## amorphous (La2O3)0.331(Ta2O5)0.244(GeO2)0.425
r2SCAN+rVV10 results
remark: a learned potential made the glass; this method failed its lab check; its conductivities tend to be low
Allen-Feldman thermal conductivity (600 K): 0.726 W/(m K)

## amorphous Si0.49Al0.39Sr0.12O1.467N0.145
r²SCAN results
remark: a learned potential made the glass
formation energy: -2.870 eV/atom

## amorphous Si76Al24 oxynitride with 18% N
r2SCAN+rVV10 results
remark: a learned potential made the glass
harmonic heat capacity (500 K): 0.977 J/(g K)
harmonic heat capacity (600 K): 1.04 J/(g K)

## amorphous (SnO2)0.61(GeO2)0.26(In2O3)0.13
r²SCAN results
remark: a learned potential made the glass
static dielectric constant: 12.925